initially bare Mo(110), then modified (added Br: 1.2 per nm²), recoil ejection of Br from the surface, kick along the outward normal to the Br atom, which has 3 Br-Mo bonds to the surface and is outermost, 0.84 nm² cell at 0 K / r²SCAN+rVV10 on r²SCAN geometries (remark: the same calculation in r2SCAN missed its lab check on differences between elements' cohesive energies) / ΔE for removal of neutral Br to infinity (all atoms frozen): 4.32 eV